Calculated properties

At the r2SCAN+rVV10 level, a parallel bilayer of BN midway between Ab Bc and Ab Ca stacking (at -4% biaxial strain, sites lettered from the bottom, anions in capitals) (remark: not checked against measurements) shows an energy relative to Ab Bc stacking of 3.83 meV per unit cell and an interlayer spacing between the facing atomic planes of 3.315 Å.